Calculated properties

* Pb3Mg2S3Se2 in R3m: PET-OMat-S (machine-learned potential) E_form -0.82 eV/atom
* Hg2Cd2SeTe3 in Pmmm, No. 47: PET-OMat-S (machine-learned potential) E_form -0.15 eV/atom
* Sc2TaSbN4 in P-6m2, No. 187: PBEsol (remark: doubtful: it includes the strain energy of another functional's geometry) E_form -1.41 eV/atom
* ScBN2 in P-6m2, No. 187: MACE-MPA-0 (machine-learned potential) (remark: doubtful: it includes the strain energy of another functional's geometry) E_form 0.00 eV/atom
* AuCu3-type ScPd3: PET-OMAD-S (machine-learned potential) E_form -0.86 eV/atom
* Ti4NbN5 (titanium niobium nitride) in R-3m, No. 166: rev-vdW-DF2 E_form -1.83 eV/atom
* SnSi2 (tin silicide) in Imm2, No. 44: PET-OMAD-S (machine-learned potential) E_form 0.11 eV/atom
* ReTe2 (rhenium telluride) in P6_3/mmc, No. 194: r2SCAN (remark: doubtful: it includes the strain energy of another functional's geometry) E_form 0.16 eV/atom
* MgCd3Se2Te2 in P3m1, No. 156: PBE+D3 (remark: doubtful: it includes the strain energy of another functional's geometry) E_form -0.66 eV/atom
* BaSO3 in P21/m: SevenNet-l3i5 (machine-learned potential) E_form -2.20 eV/atom [experiment: formation enthalpy = -282.5 kcal/mol (298 K)]
* WTaC2 (tungsten tantalum carbide) in P4/mmm, No. 123: MACE-MPA-0 (machine-learned potential) E_form -0.20 eV/atom
* SbBNAs in R3m, No. 160: LDA E_form -0.05 eV/atom